DFT results

Si-terminated TiSi(210) slab with TiCl3 adsorbed (bulk axes b < c < a) by rev-vdW-DF2 (remark: this method missed its lab check on binding energies) => harmonic Gibbs free energy of adsorption at 10 Pa and 200 °C -1.79 eV, harmonic Gibbs free energy of adsorption at 10 Pa and 300 °C -1.50 eV, harmonic Gibbs free energy of adsorption at 10 Pa and 400 °C -1.22 eV
bare (-111)-oriented monoclinic HfO2 surface, ordered monolayer of the alcohol C4H10O (R-OH → RO* + H*, R = butyl, H* on a surface anion) by optB88-vdW on rev-vdW-DF2 geometries (remark: not checked against measurements; a small difference, which magnifies errors; at one density or more, protons moved, so the layer isn't quite the equation's product) => differential reaction energy per molecule from 2.29 to 4.58 molecules/nm² (negative = favorable) -1.7 eV